{"compound": "CdPb5S6", "space_group": "P-3m1, #164", "system": "copper at the cadmium position, substitution level 1/4", "method": "DFT (r2SCAN)", "lattice constant a [Å]": 4.144, "unit cell dimension c [Å]": 20.52, "average distance from the dopant site to its 6 nearest neighbors [Å]": 2.792, "volume change per atom [%]": -0.215}